Simulation summary

Q: What does r2SCAN + SOC give for positive charge carriers (holes) in barite (barium sulfate) (remark: The holes are so heavy that they may hop rather than move in bands, which the calculation assumes)?
A: The 600 K Seebeck coefficient when doped to 1e+18 carriers per cubic centimeter is 866 μV K⁻¹, the 600 K Seebeck coefficient when doped to 1e+19 carriers per cubic centimeter is 667 μV K⁻¹, the 600 K Seebeck coefficient when doped to 1e+20 carriers per cubic centimeter is 469 μV K⁻¹ and the 600 K Seebeck coefficient when doped to 1e+21 carriers per cubic centimeter is 274 μV K⁻¹.

Q: What does r2SCAN + SOC give for holes in tetragonal CsN3 [I4/mcm] (remark: The holes are so heavy that they may hop rather than move in bands, which the calculation assumes)?
A: The 600 K Seebeck coefficient when doped to 1e+18 carriers per cubic centimeter is 870 μV K⁻¹, the 600 K Seebeck coefficient when doped to 1e+19 carriers per cubic centimeter is 672 μV K⁻¹, the 600 K Seebeck coefficient when doped to 1e+20 carriers per cubic centimeter is 474 μV K⁻¹ and the 600 K Seebeck coefficient when doped to 1e+21 carriers per cubic centimeter is 277 μV K⁻¹.

Task: estimate the HSE06 + SOC result for electrons in Bi6GeTe10 [R-3m].
Answer: 600 K Seebeck coefficient when doped to 1e+18 carriers per cubic centimeter -9 μV K⁻¹, 600 K Seebeck coefficient when doped to 1e+19 carriers per cubic centimeter -86 μV K⁻¹ and 600 K Seebeck coefficient when doped to 1e+20 carriers per cubic centimeter -96 μV K⁻¹

Q: What does r2SCAN + SOC give for electrons in the conduction band of tetragonal BaCu2Se2 [I4/mmm, #139] (remark: The undoped crystal's own electrons and holes change the coefficient by 10 μV/K or more up to 10¹⁸ per cm³ at 600 K and up to 10¹⁹ at 900 K, and the second set's often at heavier doping and lower temperature too. Those values hang on the gap, and on giving electrons and holes the same relaxation time. r2SCAN usually makes a gap too narrow. HSE06 gives these bands a gap of 1.16 eV)?
A: The 600 K Seebeck coefficient when doped to 1e+18 carriers per cubic centimeter is -505 μV K⁻¹, the 600 K Seebeck coefficient when doped to 1e+19 carriers per cubic centimeter is -328 μV K⁻¹, the 600 K Seebeck coefficient when doped to 1e+20 carriers per cubic centimeter is -150 μV K⁻¹ and the 600 K Seebeck coefficient when doped to 1e+21 carriers per cubic centimeter is -45 μV K⁻¹.

Task: estimate the r2SCAN + SOC result for positive charge carriers (holes) in triclinic As2La4O4S5 [P1, #1].
Answer: 600 K Seebeck coefficient when doped to 1e+18 carriers per cubic centimeter 711 μV K⁻¹, 600 K Seebeck coefficient when doped to 1e+19 carriers per cubic centimeter 512 μV K⁻¹, 600 K Seebeck coefficient when doped to 1e+20 carriers per cubic centimeter 313 μV K⁻¹ and 600 K Seebeck coefficient when doped to 1e+21 carriers per cubic centimeter 109 μV K⁻¹

Q: What does r2SCAN + SOC give for electrons in the conduction band of calcite-type scandium borate [R-3c, #167]?
A: The 600 K Seebeck coefficient when doped to 1e+18 carriers per cubic centimeter is -737 μV K⁻¹, the 600 K Seebeck coefficient when doped to 1e+19 carriers per cubic centimeter is -539 μV K⁻¹, the 600 K Seebeck coefficient when doped to 1e+20 carriers per cubic centimeter is -343 μV K⁻¹ and the 600 K Seebeck coefficient when doped to 1e+21 carriers per cubic centimeter is -160 μV K⁻¹.

Q: What does r2SCAN + SOC give for positive charge carriers (holes) in monoclinic Ag3As2O8Sc [C2/m, #12] (remark: The undoped crystal's own electrons and holes change the coefficient by 10 μV/K or more up to 10¹⁸ per cm³ at 900 K, and the second set's often at heavier doping and lower temperature too. Those values hang on the gap, and on giving electrons and holes the same relaxation time. r2SCAN usually makes a gap too narrow. HSE06 gives these bands a gap of 2.61 eV; The holes are so heavy that they may hop rather than move in bands, which the calculation assumes)?
A: The 600 K Seebeck coefficient when doped to 1e+18 carriers per cubic centimeter is 794 μV K⁻¹, the 600 K Seebeck coefficient when doped to 1e+19 carriers per cubic centimeter is 596 μV K⁻¹, the 600 K Seebeck coefficient when doped to 1e+20 carriers per cubic centimeter is 397 μV K⁻¹ and the 600 K Seebeck coefficient when doped to 1e+21 carriers per cubic centimeter is 194 μV K⁻¹.

Task: estimate the HSE06 + SOC result for positive charge carriers (holes) in monoclinic MgO8Zn7 [Cm, #8].
Answer: 600 K Seebeck coefficient when doped to 1e+18 carriers per cubic centimeter 755 μV K⁻¹, 600 K Seebeck coefficient when doped to 1e+19 carriers per cubic centimeter 557 μV K⁻¹, 600 K Seebeck coefficient when doped to 1e+20 carriers per cubic centimeter 360 μV K⁻¹ and 600 K Seebeck coefficient when doped to 1e+21 carriers per cubic centimeter 178 μV K⁻¹